Simulation summary

crystal & case & method & remark & result \\
\hline
CHC(O)CCO/Ir(100) & - & RPBE//rev-vdW-DF2 & the same calculation in rev-vdW-DF2 missed its lab check & formation energy relative to CH$_4$(g), H$_2$O(g) and H$_2$(g) 6.41 eV \\
O_i in amorphous InGaZnO$_4$ & at a site where it rests at charge 0 as a peroxide ion, with O bonded to Ga at 1.87 Å, Zn at 2.24 Å, and O bonded to Zn at 2.02 Å, Zn at 2.17 Å, In at 2.31 Å, Fermi level at the conduction band minimum, against ½O2 & DFT-HSE06 & a learned potential made the glass; not checked against measurements, and a related check on crystals missed; one site in one model; includes a lasting rearrangement of the glass & defect formation energy, q = 0 1.06 eV \\
Ga vacancy (V_Ga) near the heterojunction of pseudomorphic Al$_{0.25}$Ga$_{0.75}$N with GaN(0001) & 4.2 Å into the GaN from interface 2, the N face, (000-1), of GaN against Al0.25Ga0.75N, at a site bonded to 4 N, Fermi level at the VBM of GaN, against α-Ga & DFT-HSE06 & one site in one model; the defect moves or rebonds away from this site; includes a wider rearrangement of the stack; a hybrid's energy for a metal is a doubtful reference; not checked against measurements & formation energy (q = +3) 5.30 eV \\
NiCl on Al/Ni-terminated NiAl(110) with 5.3 preadsorbed C$_2$H$_5$ per nm² & A = 0.94 nm² & rev-vdW-DF2 & this method missed its lab check on clean surfaces; an adsorbed state may be short-lived; the layer has a lower arrangement that the search missed & E$_{form}$ (ref. Ni(s), HCl(g), H$_2$(g)) -0.90 eV; adsorption energy penalty vs. the clean surface (positive = weaker binding) -0.42 eV \\
Hf(CH3O)(MeCp)2(NH3) adsorbed on Hf/N-terminated HfN(100) & - & r2SCAN+rVV10//rev-vdW-DF2 & the same calculation in rev-vdW-DF2 missed its lab check & formation energy (reference states: Hf(s), CH$_4$(g), H$_2$O(g), NH$_3$(g), H$_2$(g)) 9.49 eV \\
interstitial O at the interfaces of SiO$_2$ on both polar surfaces of GaN & 0.2 Å into the GaN from interface 1, the Ga face, (0001), of GaN against SiO2, bonded to 2 Ga + 1 N at charge +2, bonded to 3 Ga at charge -2, Fermi level at the VBM of GaN, against O2 molecules & DFT-HSE06 & one site in one model; not checked against measurements & formation energy (q = +2) 0.10 eV; formation energy (q = +1) -0.29 eV; formation energy (q = 0) 0.21 eV; formation energy (q = -1) 2.62 eV; formation energy (q = -2) 4.71 eV \\
CHCCCC adsorbate on the Al/Ru-terminated RuAl(110) facet & - & RPBE//rev-vdW-DF2 & the same calculation in rev-vdW-DF2 missed its lab check & E$_f$ (vs. CH$_4$(g), H$_2$(g)) 8.77 eV \\
N substituting for O near the a-Al$_2$O$_3$/a-InGa$_3$Zn$_2$O$_8$ interface & 0.2 Å into the amorphous InGa3Zn2O8 from interface 1, at a site bonded to 1 Al + 1 Ga + 1 Zn, Fermi level at the VBM of amorphous InGa3Zn2O8, against N2 molecules and O2 molecules & HISS & one site in one model; not converged with the cell's size; not checked against measurements & formation energy (q = +1) 2.11 eV \\